Calculations on trigonal Ba₃FeNb₂O₉ (barium iron niobium oxide) in P-3m1, no. 164 with PBEsol+DMFT yield a largest lasting moment of a d shell in the paramagnet of 3.813 μB and a largest instantaneous moment of a d shell of 3.847 μB.